Simulation summary

Q: What does PBE0@PBE give for NaCl-type barium oxide?
A: The computed smallest direct gap is 4.304 eV.
As measured, it has a smallest direct gap of 3.98 eV (NaCl type, single crystal, 2 K, direct gap at X point).

Task: estimate the r2SCAN+D3(BJ) result for HfZrSe3Te in P3m1 (-1.5% biaxial strain in the (0001) plane).
Answer: computed band gap 0.00 eV